Simulation summary

r2SCAN+D4 gives (NF4)(HF2) in I-4m2 a total magnetic moment per atom of 0.00 μB/atom.